Computed values

CaZn2As2 (0001) [P-3m1]/SrCuAs (0001) [P63/mmc] heterostructure by r²SCAN+rVV10 with HSE06 band edges -> valence offset (film less substrate) -0.95 eV, conduction offset (film less substrate) -0.27 eV
Zr5Si3 on ZnO(0001) by r²SCAN with HSE06 band edges (remark: this method failed its lab check) -> electron barrier -1.02 eV, hole barrier 3.52 eV
CuAl2 on α-Ga2O3(0001) by DFT (r2SCAN) -> interface energy -5.25 J/m²
Fd-3m Si(100) on P43212 SiO2(101) by r²SCAN+rVV10 -> shortest distance across 1.66 Å
SiO2(amorphous)/HfO2(largely crystalline) with a layer of 75% Nb–25% Al mixed oxide by r²SCAN with HSE06's opening (remark: a learned potential made the glass) -> calculated slab gap 4.222 eV
crystalline HfVN2 on amorphous ZrO2 by DFT (r2SCAN) (remark: a learned potential made the glass; this method failed its lab check) -> effective work function 3.685 eV
Mn2Au (001) [I4/mmm]/BaCl2 (100) [Pnma] interface by r²SCAN+rVV10 with HSE06 band edges (remark: this method failed a lab check: a barrier's change between two metals on one substrate) -> electron barrier 1.62 eV, hole barrier 4.63 eV
C2/m NbSb2(20-1) on P-3m1 BaMg2Sb2(10-11) by r²SCAN+rVV10 (remark: this method failed a lab check: work of separation) -> work of separation 0.64 J/m²
monolayer antimonene on RuAl(110) by r²SCAN+rVV10 with HSE06 band edges (remark: the sheet didn't stay whole; this method failed a lab check: a barrier's change between two contacts, against spectra) -> electron barrier 0.87 eV, hole barrier 0.599 eV
Sb(0001) on Nb2O5(100) (B-type pentoxide structure) by r²SCAN+rVV10 -> spacing 2.81 Å
a-SiO2/GaAs interface by r²SCAN with hybrid band edges (remark: a learned potential made the glass; this method failed its lab check) -> electron barrier 3.263 eV, hole barrier 5.335 eV
Zn0.75Cd0.25O/Zn0.8125Mg0.1875O interface grown on ZnO(0001) by HSE06 + SOC -> electron barrier from the first layer into the second 0.791 eV, calculated first layer's gap 1.862 eV, calculated second layer's gap 2.857 eV